DFT results

Calculations on a sheet of Sb2Se3 (Pnma) (1 layer) with r2SCAN+D3(BJ) yield a calculated band gap of 1.0 eV. Measurements on bulk Sb2Se3 (orthorhombic, Pnma) find a band gap of 1.2 eV (0 K, approximate).

Calculations on Co₃FeB₂(110) (Fmm2, No. 42) (7.3 Å film) with DFT-PBE yield a mean distance to the closest neighbouring atom of 2.032 Å, a z_max − z_min of the slab's atomic positions of 6.255 Å and a separation of the closest pair of atoms of 1.924 Å.

With MACE-MPA-0 (machine-learned potential), we obtain for NiCoFe₂(110) (P4/mmm, No. 123) (3.4 Å film) a surface energy per unit area of 2.1 J m⁻².

With DFT-PBE, we obtain for a sheet of Ta2MoO8 (remark: doubtful) a hole conductivity effective mass (directional harmonic mean) of 5.833 mₑ.

Calculations on a Sc-on-vanadium substitution (next to 3 Se and 3 Te) in V₂S₂SeTe (P3m1, No. 156) (12.5% Sc) with DFT (LDA) yield a DOS within ~0.4 eV of EF of 0.777 states/eV per atom, a near-EF spin polarization of 1.90 %, a total spin moment per cell of 3.555 μB and a max. atomic spin moment ms of 0.804 μB.

With PET-MAD-S 1.6 (machine-learned potential), we obtain for PdBi(10-10) (P6₃/mmc, No. 194) (11.1 Å film) a surface energy per unit area of 0.7 J m⁻².

Calculations on a sheet of PbGeS3 (P21/c) (2 layers) with DFT (LDA) yield an IP of 6.1 eV.

Calculations on Al₃Pd₂NiY₃ (P-6, No. 174) with DFT-PBE yield a cell volume per atom of 20 A^3/atom.

With DFT (r2SCAN), we obtain for a neutral O vacancy (next to 2 Nb) in CsNbWO6 (Imma) (36-atom cell) (remark: doubtful) a total spin moment per cell of 2 μB.

Calculations on the neutral Ga vacancy in GaInCu₂O₄ (P-3m1, No. 164) (32-atom cell, from the pure elements) with PBE+D3(BJ) (remark: doubtful: it includes the strain energy of another functional's geometry) yield a formation enthalpy of 6.1 eV.

With DFT (LDA), we obtain for Al₂NiPt(100) (Pmn2₁, No. 31) (6.2 Å film) a vacuum work function of 4.7 eV.

Calculations on Ni₃Pt₃Ge₂Si (Pm, No. 6) with DFT-PBEsol yield a mean bond length at the Pt site for 11-fold coordination of 2.713 Å.

Calculations on AgS(010) (C2/c, No. 15) (4.2 Å film) with DFT-PBEsol yield a mean distance to the closest neighbouring atom of 2.461 Å, a z_max − z_min of the slab's atomic positions of 2.615 Å and a separation of the closest pair of atoms of 2.443 Å.

With DFT-PBE, we obtain for PdCoFe₂ (P4/mmm, No. 123) a unit cell dimension a of 2.750 Å, a c of 6.755 Å, a calculated density of 9.006 g/cm3, a mean distance to the closest neighbouring atom of 2.522 Å and a separation of the closest pair of atoms of 2.465 Å.

Calculations on Bi₄CdCaO₁₂ (Pm, No. 6) with HSEsol yield a calculated widest DOS gap near the Fermi level EF of 1.001 eV and a calculated energy separation between the highest filled and lowest empty states of 1.001 eV.

With PET-OMat-S (machine-learned potential), we obtain for MoTiN₂ (P-6, No. 174) a C44 of 141.2 GPa.

With DFT-PBEsol, we obtain for C54 titanium disilicide(001) (Fddd, No. 70) (8.5 Å film) a vacuum work function of 3.8 eV. When TiSi2 (Fddd) is measured, the work function is 4.1 eV.

With DFT-PBE, we obtain for a sheet of ScNbPS2 (R3m) (2 layers) a DOS within ~0.2 eV of EF of 0.439 states/eV per atom.

With PW91, we obtain for the (110) surface of Pb2SSe (P4/mmm) (6.0 Å film) (remark: doubtful: it includes the strain energy of another functional's geometry) a surface energy per unit area of 0.1 J m⁻².

Calculations on ScLa (P4/mmm, No. 123) with DFT-PBEsol yield a DOS within ~0.4 eV of EF of 1.331 states/eV per atom.

Calculations on Mg₂AsI(11-20) (R3m, No. 160) (4.4 Å film) with hybrid DFT (HSE06) yield a calculated band gap of 2.6 eV.

Calculations on RuWO₄(100) (P-42₁m, No. 113) (7.1 Å film) with DFT (r2SCAN) yield an IP of 5.9 eV.

Calculations on the neutral Al vacancy (site 1 of 3) in ordered Ta₀.₅Nb₀.₅Al₃ (Cmmm, No. 65) (32-atom cell) with DFT (r2SCAN) yield a DOS within ~0.4 eV of EF of 0.283 states/eV per atom.

With DFT-PBEsol, we obtain for the neutral Si vacancy (site 1 of 2) in Co₄ZrCaSi₄ (C2/m, No. 12) (30-atom cell) a mean outward NN displacement Δr around the defect of -0.077 Å and a maximum atomic displacement in the host lattice of 0.163 Å.